Computed values

Compound	Space group	System	Method	Remark	Density of states within about 0.4 eV of the Fermi energy [states/eV per atom]
palladium silicide	P6̄2m, hexagonal	Ga substitutional on Si (Ga(Si)) (site 2 of 2), 16.7% Ga doping	LAK	-	0.275
CuTa	R3̄m, rhombohedral	-	PW91	-	0.745
Si₇C₄Ge₃	R3m, rhombohedral	P substitutional on C (P(C)) (site 4 of 4), 25% P doping	PBE+D3(BJ)	-	0.273
C14 Laves phase CrBe₂	-	-	DFT-PBE	doubtful	0.377